Simulation summary

tetragonal Sn3NbTe5 [I-4, tetragonal] | r2SCAN+rVV10 | enthalpy of formation: -0.25 eV/atom